tetragonal La2RuCuSb4 [P-4m2], biaxial ε_∥ = -0.5%, (100) plane by DFT (PBEsol) => net spin moment 0.00 μB per atom
triclinic InFeMo2O8 [P1] by PBE+U => net spin moment 0.42 μB per atom
Fe2SiO4 spinel by DFT (PBE) => net spin moment 1.14 μB per atom
rhombohedral Cu2SnGeO6 [R3] by PBE+U+D3 => net spin moment 0.20 μB per atom
CrTaSe4, ultrathin sheet by r2SCAN meta-GGA => net spin moment 0.48 μB per atom
tetragonal Fe6GaIn [P4/mmm], P = 10 GPa by DFT (PBEsol) => net spin moment 1.71 μB per atom
VPtS2Se2, ultrathin sheet by DFT (PBE) => net spin moment 0.19 μB per atom
MnMgSSe, ultrathin sheet by r2SCAN meta-GGA (remark: not the ground state) => net spin moment 1.25 μB per atom
Fe2PCl, sheet, -1% uniaxial strain along a shortest lattice vector by DFT (PBE) => net spin moment 1.29 μB per atom
monoclinic V4S3Se3Te2 [Pm] by DFT-LDA => net spin moment 0.23 μB per atom
Mn2SeTe [P3m1], on the lattice of Zn2SeTe by DFT (PBEsol) => net spin moment 2.36 μB per atom
rhombohedral CuScAsCl [R3m] by vdW-DF => net spin moment 0.00 μB per atom
monoclinic NiZnGe2O6 [C2/c] by PBE+U => net spin moment 0.20 μB per atom
orthorhombic PbVCrO4 [Pnma] by PBE+U => net spin moment 0.71 μB per atom
trigonal VSeTe [P-3m1], in the unit cell of MoSeTe by optB88-vdW => net spin moment 0.30 μB per atom
cubic PrAu2Cd [Fm-3m], biaxial ε_∥ = +2.25%, (001) plane by r2SCAN meta-GGA (remark: not the ground state) => net spin moment 0.61 μB per atom